Computed values

HSE06, with r2SCAN's spin-orbit correction predicts that defect chalcopyrite zinc aluminum telluride (light: 450, lifetime: 1, gap: HSE06, bands: semilocal) has a calculated band gap Eg in the photovoltaic cell of 2.18 eV.
r2SCAN+U predicts that CuCoInO4 in P1 has an E_form of -1.30 eV atom⁻¹.
r2SCAN+rVV10 gives Bi2SiTe5 in R-3m an E_form of -0.02 eV atom⁻¹.
r²SCAN gives LaIn3O6 in P21/c an E_form of -2.30 eV atom⁻¹.
GGA-PBEsol gives MoTcP2 in P-6m2 a V/N of 13.9 Å^3/atom.
r2SCAN+rVV10 gives La2Mg2Te5 in Pnma a calculated E_gap of 1.11 eV.
r²SCAN predicts that Sr8Fe3Ga4CrP4O12 in P-42m (remark: the magnetic order is undecided) has a max. atomic moment of 2.73 μ_B, a magnetization of 0.00 T and an unsigned degree of spin polarisation at EF of 80 %.
r2SCAN+U predicts that Na3CoO4 in Pmn21 has an E_form of -1.29 eV atom⁻¹.
r²SCAN predicts that GeMo2N4 in Amm2 has a ρ of 6.70 g/cm^3, an E_hull (compound itself excluded from the hull) of 24 meV/atom, an E_coh of 5.30 eV atom⁻¹ and a density of states at the Fermi energy of 0.04 per eV per atom.
HSE06 gives In7GaP8 in F-43m a calculated E_gap of 1.41 eV.
r2SCAN+rVV10 gives VNi3P3 in Cm an E_form of -0.60 eV atom⁻¹.
r²SCAN gives Ag3CuHf2O6 in P63 a V/N of 14.4 Å^3/atom.
r²SCAN predicts that V2MoC3 in P63/mmc has a magnetization M of 0.00 μ_B/atom.
HSE06 gives Zn4O2NF in Pc a calculated E_gap of 2.23 eV.
the learned potential PET-OMATPES, at its own relaxed structure and not DFT's gives SrMnGa2O6 in P-3m1 a volume V after geometry optimisation with a machine-learned force field of 11.49 Å^3/atom, a formation energy from a machine learning potential at its own optimized geometries of -2.228 eV atom⁻¹ and a machine-learned force field energy above the hull of competing phases at MLFF-optimised geometries of 113 meV/atom.
r²SCAN gives AlWO2Cl4 in C2/m a magnetization M of 0.00 μ_B/atom.